Simulation summary

| Compound | Space group | System | Functional | Remark | Result |
|---|---|---|---|---|---|
| PdAuAg4 | #12 | - | PBEsol | - | electronic DOS in a window of about ±0.2 eV centered on the Fermi energy 0.273 states/eV per atom |
| Ba2Pt4AsP | #22 | - | r2SCAN+D3(BJ) | - | electronic DOS in a window of about ±0.4 eV centered on the Fermi energy 0.341 states/eV per atom; mixing energy relative to BaPt2P and BaPt2As in the I41/amd structure -9.027 meV per atom |
| PdPtCo2Ge2 | #99 | aluminum-for-germanium substitution (AlGe) (next to 4 Co, 1 Pd and 4 Pt), 1/8 substitution | HSE06 | doubtful: it includes the strain energy of another functional's geometry | energy of substitution -1.67 eV |
| barium diselenite | #15 | - | PBE0 | - | theoretical maximum gap around the Fermi energy 5.112 eV; theoretical energy gap between occupied and unoccupied states 5.112 eV |
| Co2PtNi3 | R-3m | (0001) surface, 6.2 Å film | r²SCAN | - | average nearest-neighbor distance 2.482 Å; film thickness (nucleus to nucleus) 4.198 Å; shortest nearest-neighbor distance 2.472 Å |
| Mn2AlO6(10-10) | #162 | 4.1 Å thick | PBEsol+DMFT | - | largest persistent d-electron local moment in the paramagnet 2.526 μB; largest equal-time local magnetic moment of any d shell 2.850 μB |
| WMoC(10-10) | #164 | 5.3 Å thick | v2-sregTM | - | electronic DOS in a window of about ±0.2 eV centered on the Fermi energy 0.860 states/eV per atom |
| PbSbO2I | - | (110) film, slab thickness of about 11 Å, indexed in the ordered cell, I atoms nearest the surface replaced with Cl | HISS | - | E_vac − E_CBM 2.94 eV |
| InAl5P2As4 | #156 | neutral vacant indium site (VIn), 48-atom host supercell, chemical potentials taken from the elemental phases | r²SCAN | - | ΔEf 2.96 eV |
| Ga5P4Sb | Cm | Cd substituting for Ga (site 3 of 5), 1 in 15 | r2SCAN+rVV10 | - | theoretical maximum gap around the Fermi energy 0.518 eV; theoretical energy gap between occupied and unoccupied states 0.000 eV |
| zinc hexafluorotitanate | #225 | neutral vacant zinc site (VZn), 32-atom supercell | LDA | - | M_tot per cell 2 μB; highest spin magnetic moment among all atomic sites 0.150 μB |
| Ta2Mo(11-20) | #164 | 9.1 Å thick | r²SCAN | - | electronic DOS in a window of about ±0.2 eV centered on the Fermi energy 0.924 states/eV per atom |
| AlB2N2P | #119 | - | r2SCAN+D3(BJ)-ATM | - | volume per atom 9.3 Å³/atom |
| BaZn2Al(11-20) | #160 | 4.3 Å thick | r²SCAN | - | theoretical band gap 0.00 eV |
| Ba2SnBiO6 | #225 | - | OFR2 | - | electronic DOS in a window of about ±0.4 eV centered on the Fermi energy 0.107 states/eV per atom |
| IrIn3 | #63 | - | PET-OMAD-S (machine-learned potential) | - | min. optical phonon freq. at Γ (imag. as negative) 62.21 1/cm |